First-principles data

formula; space group; case; method; remark; result
BN; F-43m; (Si_B–S_N) defect complex, charge state 0, Cs symmetry; r2SCAN; may depend on the cell's size and k-points; "shortest Si–N bond length at the defect 1.646 Å; net spin magnetic moment 0 μB"
bare (010) β-Ga2O3; -; "Si atom (in C4H12NSi; bonded to N and 2 C, and to O of the surface) of reacted SiMe2(NMe2)2 (split into C4H12NSi (on Ga and O) and C2H6N (on Ga)), at a coverage of 0.73/nm²"; r2SCAN+rVV10; "the surface is metastable, as it has a lower form; other products may be lower"; "bonded Si–N distance 1.84 Å; bonded Si–C distance 1.87 Å; distance from adsorbate Si to the bonded surface O atom 1.67 Å; height above the topmost non-hydrogen atom of the adsorbate-free surface 1.6 Å"